Fe6NiRh5 (Immm) by r2SCAN => plasma energy ħω_p 4.89 eV, Fermi velocity v_F (rms) 3.82 ×10⁵ m/s, resistivity–mean free path product (ρλ) 12.9 ×10⁻¹⁶ Ω m², minimum plasma frequency 4.76 eV, maximum Drude plasma frequency 5.14 eV, electrical resistivity times electron mean free path (ρ·λ) for transport along the best axis 9.76 ×10⁻¹⁶ Ω m²
CoFe2Br8 (C2/m) by r2SCAN+U+rVV10 => average Bader charge of Co 1.14 e, average Bader charge of Fe 1.41 e, average Bader charge of Br -0.49 e
CsCO (I4/mmm) by r2SCAN + spin-orbit coupling => spin splitting of the valence band 0.00 meV, VB spin-splitting coefficient α 0.00 eV Å, conduction-band spin splitting Δ_c 0.00 meV, spin-splitting parameter α of the conduction band 0.00 eV Å
Li6Au5Cd (Immm) by r2SCAN => D(E_F) 0.25 per eV per atom
BaBi(BF4)F6 (Pnma) by HSE06 => calculated band gap 4.91 eV
Ti8CoAu3 (P4/mmm) by r2SCAN => worst-axis ρ_0λ 67.2 ×10⁻¹⁶ Ω m²
PdGa4Al (I4/mcm) by r2SCAN => worst-axis ρ_0λ 36.8 ×10⁻¹⁶ Ω m²
Na8VAs4 (Fd-3m) by r2SCAN => vanadium 3d occupation number per atom 3.8, occupied V 3d band centre relative to E_F -1.99 eV, arsenic 4s occupation number per atom 1.7, occupied As 4s band centre relative to E_F -10.23 eV, arsenic 4p occupation number per atom 4.5, occupied As 4p band centre relative to E_F -2.11 eV